AgPd2PtS4 (P4_2/m, tetragonal), V_{S}⁰ by r²SCAN -> vacancy-induced Δμ_tot 0.00 μ_B
Ag2ZnGeTe4 (I-4), neutral Ag vacancy by r2SCAN+rVV10 -> vacancy-induced Δμ_tot 0.00 μ_B